Computed values

Crystal, System, Theory, Remark, Result
gaseous NiCl2(OH2), name: aquadichloronickel, binary-encounter-Bethe (BEB) theory on Hartree-Fock orbitals with an ωB97M-V threshold, not checked against measurements, Maxwellian-averaged ionization rate coefficient at an electron temperature of 2 eV 2e-16 m³/s
gaseous MoO2I2, name: diiododioxomolybdenum, binary-encounter-Bethe (BEB) theory on G0W0 levels//ωB97X-D3(BJ), not checked against measurements, Maxwellian-averaged ionization rate coefficient at an electron temperature of 2 eV 5.5e-16 m³/s; Maxwellian-averaged ionization rate coefficient at an electron temperature of 3 eV 4.5e-15 m³/s; Maxwellian-averaged ionization rate coefficient at an electron temperature of 5 eV 2.8e-14 m³/s; Maxwellian-averaged ionization rate coefficient at an electron temperature of 10 eV 1.4e-13 m³/s